An In atom (neighbours O at 2.09, 2.09, 2.12, 2.13 and 2.30 Å; nearest metal Zn at 3.06 Å; 4.6 Å from the defect) at an O vacancy (charge +1; the missing O was bonded to 2 In, 1 Ga and 1 Zn; nearest metals Zn at 1.7 Å, Ga at 1.9 Å, In at 2.3 Å, In at 2.7 Å and Zn at 3.8 Å) in underdense amorphous InGaZnO4 of density 5.53 g/cm³ was studied in r2SCAN (remark: not checked against measurements; a learned potential made the glass; this method's Ga and In couplings were 30 to 70% too small in two measured radicals; the isotropic part lacks core polarization; this form is never the stable one in HSE06), where its ¹¹⁵In isotropic hyperfine coupling constant equals 64.1 MHz, its smallest-magnitude eigenvalue of the In-115 hyperfine matrix equals 62.9 MHz, its principal hyperfine parameter Aii of ¹¹⁵In (second largest in magnitude) equals 63.4 MHz and its ¹¹⁵In hyperfine interaction along the principal axis of strongest coupling equals 66.2 MHz.